Simulation summary

| formula | symmetry | method | longitudinal speed of sound in a polycrystal [km/s] | transverse speed of sound in a polycrystal [km/s] | elastic Debye temperature [K] |
|---|---|---|---|---|---|
| V3CrMo | Cmcm | PBEsol | 6.160 | 2.505 | 359.4 |
| Na3Li5Te4 | P-43m | PBEsol | 3.463 | 1.857 | 208.0 |